Computed values

With r2SCAN+rVV10, we obtain for Sm2NdK3S6 (space group No. 12) a hole effective mass along b of 0.69 m_e, an a-axis hole effective mass of 0.69 m_e and a hole effective mass m_h* normal to the (001) plane of 3.4 m_e.